First-principles data

crystal; space group; case; functional; remark; result
monoclinic Sc₅ZrP₆; C2/m; neutral Va_P center (site 2 of 2), supercell of 36 atoms; PBEsol; -; electronic density of states near the Fermi level (within about 0.4 eV) 0.287 states/eV per atom
trigonal Pd₂Cu₇(0001) surface; P3̄1m; 12.5-Å-thick slab; HSE06; -; calculated electronic band gap 0.00 eV
monoclinic LuBiO₄(010) surface; C2/c; 16.4-Å-thick slab; PBEsol+D3(BJ); -; ionization potential (IP) 7.02 eV
trigonal La₂Au₃Zn₆; P31m; neutral Au_Zn center (8-fold site), supercell of 33 atoms; BEEF-vdW; -; electronic density of states near the Fermi level (within about 0.4 eV) 0.597 states/eV per atom
tetragonal Nb₅Mo₄Ru(110) surface; P4/mmm; 4.5-Å-thick slab; PBEsol; doubtful; electronic density of states near the Fermi level (within about 0.2 eV) 1.420 states/eV per atom
orthorhombic Pb₃S₂Se(100) surface; Immm; 8.4-Å-thick slab; optPBE-vdW; doubtful: it includes the strain energy of another functional's geometry; surface formation energy 0.41 J m⁻²
Mg9LaY2; R-3m; Sr substituting for La, 1 in 4; r²SCAN; -; ΔE_sub 0.16 eV
tetragonal Au₉AgIn₂; P4/mmm; neutral Ag_Au center (site 3 of 4), 24-site supercell, all Δμ = 0 relative to the elemental phases; r2SCAN+SOC; doubtful: it includes the strain energy of another functional's geometry; E_f -0.04 eV
tetragonal FeCoHfSi₂(100) surface; I4̄m2; 3.8-Å-thick slab; HISS; doubtful; calculated electronic band gap 0.26 eV
AgMnBr3; C2/m; -; MACE-MPA-0 (machine-learned potential); without LO-TO splitting; top zone-centre optical mode 176 cm⁻¹
monoclinic Pb₅CdSe₆; C2/m; -; HSE06; -; calculated direct band gap 1.253 eV
AgCuHgGeSe4; I-4; neutral Se vacancy, 32-atom cell, from the pure elements; SG4; doubtful: it includes the strain energy of another functional's geometry; E_f 1.64 eV
CrFe3Sb4; P-3m1; (10-10) surface, 10.2 Å film; TM; -; "electronic density of states near the Fermi level (within about 0.2 eV) 0.765 states/eV per atom; spin polarisation in the vicinity of the Fermi level -25.44 %; largest single-site spin moment (m_max) 3.095 μ_B"
tetragonal Ti₂Pd₃Ag; P4/mmm; -; r²SCAN; doubtful: it includes the strain energy of another functional's geometry; ΔHf -0.43 eV atom⁻¹
tetragonal BaYBi(001) surface; I4/mmm; 9.1-Å-thick slab; MVS; -; WF 2.07 eV
monoclinic In₆Ga₂Bi; C2/m; -; HSE06; doubtful; electronic density of states near the Fermi level (within about 0.2 eV) 0.387 states/eV per atom